formula  space group  case  method  remark  result
(001) FeCo$_{2}$ surface  Cmcm, #63  8.1 Å film  DFT-PBEsol  -  density of states within about 0.2 eV of the Fermi level 1.031 states/eV per atom; spin polarisation near the Fermi level -57.77 %; largest spin moment on one atom 2.688 μB
(11$\bar{2}$0) BiCu surface  P6$_{3}$/mmc, #194  8.8 Å film  DFT-r2SCAN  -  density of states within about 0.2 eV of the Fermi level 0.273 states/eV per atom
(010) ordered NiGe$_{0.5}$Si$_{0.5}$ surface  Pmc2$_{1}$, #26  5.7 Å film  DFT-PBEsol  -  density of states within about 0.2 eV of the Fermi level 0.656 states/eV per atom
NiAs-type SnCu  P63/mmc  (10-10) surface, 3.6 Å film  DFT-PBE  doubtful  density of states within about 0.2 eV of the Fermi level 0.524 states/eV per atom
(010) PtNiSi$_{2}$ surface  Pmc2$_{1}$, #26  11.7 Å film  optB88-vdW  -  density of states within about 0.2 eV of the Fermi level 0.494 states/eV per atom
(010) FeNiB$_{2}$ surface  Pmc2$_{1}$, #26  3.9 Å film  DFT-PBEsol  -  density of states within about 0.2 eV of the Fermi level 0.525 states/eV per atom; spin polarisation near the Fermi level -33.81 %; largest spin moment on one atom 1.747 μB
(10$\bar{1}$0) NiAs-type CrSe surface  -  9.8 Å film  DFT-PBE  not the ground state  density of states within about 0.2 eV of the Fermi level 0.415 states/eV per atom; spin polarisation near the Fermi level 65.42 %; largest spin moment on one atom 3.695 μB
Zr  -  (111) film, about 10 Å thick  DFT-PBEsol  -  density of states within about 0.2 eV of the Fermi level 1.580 states/eV per atom
(110) MgTaN$_{2}$ surface  P4/mmm, #123  6.5 Å film  DFT-PBEsol  -  density of states within about 0.2 eV of the Fermi level 0.141 states/eV per atom
ordered TiSi$_{0.5}$Ge$_{0.5}$  Cmmm, #65  -  DFT-PBEsol  -  density of states within about 0.2 eV of the Fermi level 0.589 states/eV per atom
FeCoNi  I4mm, #107  -  DFT-PBE  -  density of states within about 0.2 eV of the Fermi level 1.133 states/eV per atom; mean Fermi velocity 2.563 10⁵ m/s; spin polarisation near the Fermi level -70.48 %; largest spin moment on one atom 2.614 μB
(10$\bar{1}$0) 1T-LiTiS$_{2}$ surface  P$\bar{3}$m1, #164  14.7 Å film  DFT-r2SCAN  -  density of states within about 0.2 eV of the Fermi level 0.507 states/eV per atom
(010) ordered Zr$_{0.5}$Ti$_{0.5}$N surface  Pmmn, #59  8.8 Å film  DFT-r2SCAN  -  density of states within about 0.2 eV of the Fermi level 0.403 states/eV per atom
(110) In surface  Im$\bar{3}$m, #229  15.8 Å film  DFT-PBEsol  -  density of states within about 0.2 eV of the Fermi level 0.518 states/eV per atom
Au  -  (111) film, about 12 Å thick, with Ni for the outermost Au  DFT-PBEsol  -  density of states within about 0.2 eV of the Fermi level 1.478 states/eV per atom; spin polarisation near the Fermi level -76.41 %; largest spin moment on one atom 0.664 μB
(010) TiW$_{7}$ surface  Cmmm, #65  8.9 Å film  DFT-PBEsol  -  density of states within about 0.2 eV of the Fermi level 0.821 states/eV per atom
SrNiO2  Cmcm  (001) surface, 5.6 Å film  DFT-PBEsol  -  density of states within about 0.2 eV of the Fermi level 0.638 states/eV per atom; spin polarisation near the Fermi level -99.16 %; largest spin moment on one atom 0.690 μB
(100) Ni$_{4}$As$_{3}$Bi surface  Imm2, #44  9.2 Å film  DFT-PBEsol  -  density of states within about 0.2 eV of the Fermi level 0.461 states/eV per atom
(11$\bar{2}$0) Hf$_{2}$TiCN$_{2}$ surface  P3m1, #156  9.5 Å film  rev-vdW-DF2  -  density of states within about 0.2 eV of the Fermi level 0.391 states/eV per atom
(10$\bar{1}$0) Ni$_{3}$C surface  R$\bar{3}$c, #167  5.2 Å film  DFT-r2SCAN  doubtful  density of states within about 0.2 eV of the Fermi level 0.597 states/eV per atom
(100) CoPtGeSi surface  P2$_{1}$, #4  8.9 Å film  DFT-PBE  -  density of states within about 0.2 eV of the Fermi level 0.343 states/eV per atom
(11$\bar{2}$0) ZrTiNbN$_{3}$ surface  P3m1, #156  9.3 Å film  DFT-r2SCAN  -  density of states within about 0.2 eV of the Fermi level 0.422 states/eV per atom
SrNi$_{2}$As$_{2}$  -  (101) film, about 8 Å thick (on the ordered crystal's own axes)  PW91  -  density of states within about 0.2 eV of the Fermi level 0.709 states/eV per atom
HfTaSe$_{2}$Te$_{2}$  Pm, #6  sheet, 1 layer  DFT (LDA)  -  density of states within about 0.2 eV of the Fermi level 0.505 states/eV per atom
(11$\bar{2}$0) Ti$_{4}$Al$_{2}$CN surface  P$\bar{3}$m1, #164  4.5 Å film  DFT-PBE  -  density of states within about 0.2 eV of the Fermi level 0.793 states/eV per atom
(100) RuPtO$_{4}$ surface  Cmmm, #65  6.4 Å film  DFT-PBE  -  density of states within about 0.2 eV of the Fermi level 0.606 states/eV per atom; spin polarisation near the Fermi level 23.91 %; largest spin moment on one atom 0.623 μB
(100) Cu$_{2}$CoO$_{3}$ surface  Pmmn, #59  3.8 Å film  LDA+U  not the ground state  density of states within about 0.2 eV of the Fermi level 0.359 states/eV per atom; spin polarisation near the Fermi level 100 %; largest spin moment on one atom 2.644 μB
FeB-type MnB  -  -  DFT-r2SCAN  -  density of states within about 0.2 eV of the Fermi level 0.212 states/eV per atom; spin polarisation near the Fermi level -20.65 %; largest spin moment on one atom 2.260 μB
W$_{3}$Ge$_{2}$Si$_{4}$  C2/m, #12  -  DFT (LDA)  -  density of states within about 0.2 eV of the Fermi level 0.121 states/eV per atom
(001) WMo$_{2}$ surface  Fmmm, #69  13.4 Å film  DFT-PBE  -  density of states within about 0.2 eV of the Fermi level 0.774 states/eV per atom
(10$\bar{1}$0) Hf$_{2}$S surface  P6$_{3}$/mmc, #194  5.8 Å film  DFT-PBEsol  -  density of states within about 0.2 eV of the Fermi level 1.215 states/eV per atom
C40 TaSi2  P6422  (0001) surface, 10.9 Å film  DFT-PBE  -  density of states within about 0.2 eV of the Fermi level 0.704 states/eV per atom